Simulation summary

Within DD-PBE0 on HSE06 geometries, interstitial Hf in diamond cubic Si (Fd-3m) (charge 0, spin 1, about C3v symmetry, nucleus: Si with 4 Si at 2.32 to 2.49 Å and 1 Hf at 2.47 Å, 2.47 Å from the atom with the most spin) (remark: the ground state is unsure; sensitive to the k-mesh) is found to have a spin-up minus spin-down electron count in the atom's Voronoi cell of 0.039 electrons.